DFT-PBEsol predicts that Ca₃Pt₂In₃ (space group P6̄2m) has a formation energy of -0.7 eV per atom.
HISS gives a thin film exposing the (100) face of IrNi₄ (around 8 Å thick, {310} surface in the parent cubic setting, substitutional Fe on the outermost Ni sites) a density of states within about 0.2 eV of the Fermi level of 0.203 states/eV per atom, a spin polarisation near the Fermi level of 9.46 % and a largest spin moment on one atom of 3.450 μB.
r²SCAN+SOC predicts that a S dopant on a Cl site (next to 1 Cu) in Cs₂PdCuCl₆ (space group I4/mmm) (substituted fraction x = 1/24) has a density of states within about 0.4 eV of the Fermi level of 0.345 states/eV per atom.
DFT (r2SCAN) predicts that a Hf dopant on a Ti site in Ti₂VMo₂ (space group R3̄m) (substituted fraction x = 1/14) has a density of states within about 0.4 eV of the Fermi level of 1.145 states/eV per atom.
DFT-PBEsol predicts that the Pd₂Bi(101̄0) surface (space group P6̄2m) (6.7 Å thick film) (remark: doubtful: the k-mesh, or the interpolation on it, may be too coarse) has a work function of 4.5 eV.
PET-OMAD-S (machine-learned potential) predicts that the BaCuSi(112̄0) surface (space group P6̄m2) (12.3 Å thick film) has a surface energy of 0.8 J/m².
DFT-PBEsol predicts that neutral antisite Mg on the In sublattice (6-fold site) in MgCdIn₄O₈ (space group R3m) (periodic cell with 28 atoms) has a net spin moment of the cell of 1 μB and a largest spin moment on one atom of 0.166 μB.
mBEEF gives V substituting for Ta in Ti5Ta (space group P-62m) (1 in 6) (remark: doubtful: it includes the strain energy of another functional's geometry) a substitution energy of 0.1 eV.
hybrid DFT (HSE06) predicts that a neutral N interstitial in SrMg2Zn2 (space group I4/mmm) (25-atom cell, from the pure elements) (remark: doubtful: it includes the strain energy of another functional's geometry) has a formation energy of -0.5 eV.
hybrid DFT (HSE06) gives ScGe3 (space group Cmcm) a density of states within about 0.4 eV of the Fermi level of 0.286 states/eV per atom.
PET-MAD-S 1.6 (machine-learned potential) predicts that In₃BiTe₄ (space group I4/mmm) has a volume of 32 Å³ per atom.
DFT (LDA) gives the Rb₂RhCo₂S₄(110) surface (space group Fmmm) (9.8 Å thick film) a largest spin moment on one atom of 1.865 μB.
DFT-PBEsol predicts that the (010) surface of Pt2B (space group Fddd) (4.3 Å film) has a surface energy of 1.8 J/m².
hybrid DFT (HSE06) gives KLiRhF₆ (space group P312) a largest spin moment on one atom of 0.571 μB.
PET-OMat-S (machine-learned potential) predicts that a neutral vacancy on the K sublattice in KBa₂BiO (space group P4/mmm) (40-atom supercell, elemental reference states) has a formation energy of 0.9 eV.
DFT (LDA) predicts that a 2D sheet of Sn₃S₂Se₄ has an electron affinity of 5.5 eV.